1. bare Mo(110), Mo atom (bonded to 6 F) of intact adsorbed MoF6, coverage 0.89 per nm²: r2SCAN ΔSCF on r2SCAN+rVV10 geometries (remark: its lab check passed, but had no case like this; at best metastable, as a reacted form is lower; about the mean of a spin-split line; less sure for a transition metal in a compound) molybdenum 3d5/2 electron binding energy below the Fermi level after calibration against a single experimental peak 229.88 eV, molybdenum 3d5/2 core-electron binding energy shift (ΔCEBE) from the same level in the substrate 1.98 eV, initial-state component of the Mo 3d5/2 binding energy shift with respect to the substrate line 2.24 eV, Mo 3d5/2 core-level shift from the substrate line (final-state part only) -0.26 eV